With DFT-LDA, we obtain for trigonal Cu2 K1 Na1 Se2 in P-3m1, #164 (remark: without LO-TO splitting) a maximum zone-center phonon frequency (no LO-TO splitting) of 229 1/cm. Calculations on chalcopyrite CuBS<sub>2</sub> (+1% uniaxial strain along [110], other dimensions held) with DFT (PBEsol) (remark: without LO-TO splitting) yield a maximum zone-center phonon frequency (no LO-TO splitting) of 656 1/cm. With MACE-MPA-0 (machine-learned potential), we obtain for Ti4WRu in P4/mmm (remark: without LO-TO splitting) a maximum zone-center phonon frequency (no LO-TO splitting) of 289 1/cm. With GFN1-xTB (tight binding), we obtain for monoclinic Al1 In3 N1 P3 in Cm, #8 (+5.4% shear strain between [001] and [010]) (remark: without LO-TO splitting) a maximum zone-center phonon frequency (no LO-TO splitting) of 393 1/cm. Calculations on LaGaSe2 in Pmn21 with DFT (r2SCAN) (remark: without LO-TO splitting) yield a maximum zone-center phonon frequency (no LO-TO splitting) of 235 1/cm. Calculations on AlB2-type zirconium diboride (-2.4% uniaxial strain along [1-100], other dimensions held) with hybrid DFT (HSE06) (remark: without LO-TO splitting) yield a maximum zone-center phonon frequency (no LO-TO splitting) of 878 1/cm. With DFT (r2SCAN), we obtain for YAgS2 in P212121 (remark: without LO-TO splitting) a maximum zone-center phonon frequency (no LO-TO splitting) of 336 1/cm. With rVV10, we obtain for 1T-vanadium ditelluride in P-3m1, #164 (-4.5% biaxial strain in the (0001) plane, other dimensions held) (remark: without LO-TO splitting) a maximum zone-center phonon frequency (no LO-TO splitting) of 280 1/cm. With r²SCAN+rVV10, we obtain for trigonal Ge2 Sb1 Sc1 Se5 in P3m1, #156 (remark: without LO-TO splitting) a maximum zone-center phonon frequency (no LO-TO splitting) of 285 1/cm. With Stillinger-Weber (force field), we obtain for tetragonal Hg1 Te2 Zn1 in I-42d, #122 (at 4.5 GPa) (remark: without LO-TO splitting) a maximum zone-center phonon frequency (no LO-TO splitting) of 284 1/cm. Calculations on orthorhombic B1 Pd2 in Pnnm, #58 (+2% uniaxial strain along [001], other dimensions held) with PET-OMat-S (machine-learned potential) (remark: without LO-TO splitting) yield a maximum zone-center phonon frequency (no LO-TO splitting) of 544 1/cm. Calculations on trigonal Ga2 In2 S3 Te1 in P3m1, #156 with rVV10 (remark: without LO-TO splitting) yield a maximum zone-center phonon frequency (no LO-TO splitting) of 280 1/cm.